Computed values

| Compound | Case | Functional | Remark | Equilibrium O-H bond length, charge state 0 [Å] | Harmonic wavenumber of the O-H stretching vibration for charge state 0 [1/cm] | Anharmonic O–H stretch-mode frequency at charge state 0 [1/cm] | Harmonic ω(O-D) at charge state 0 [1/cm] | Anharmonic O-D stretching frequency, charge state 0 [1/cm] |
|---|---|---|---|---|---|---|---|---|
| an O dangling bond (backed by one Si) with added H near the interface of SiO2 on Si(111) (model 2) | 0.7 Å into the amorphous SiO2 from interface 2 | r2SCAN | one site in one model; this method missed its lab check | 0.966 | 3724 | 3526 | 2711 | 2606 |